According to DD-r2SCAN, a P dopant on a Si site paired with N at an interstitial site (P(Si)–Nᵢ) in 4H-SiC (charge-state-specific ground-state geometry) (remark: its two charges lie on unlike sites or axes; not checked against measurements) has a (0/+1) thermodynamic transition level above the valence band edge of 1.73 eV, a rate of change with pressure of E_T − E_V for the (+1/0) level of -4 meV/GPa and a pressure coefficient of the (+1/0) transition level relative to the conduction band, as depth below the CBM of 7 meV/GPa. At the G0W0@r2SCAN + r2SCAN relaxation energies level, a Ru dopant on a Ga site (RuGa) in Ga₃AlP₄ in P4̄3m (alloy with an ordered atomic arrangement) (remark: less sure for a partly filled d or f shell; not converged with the cell's size; not checked against measurements) shows a (0/+1) thermodynamic transition level above the valence band edge of 1.03 eV.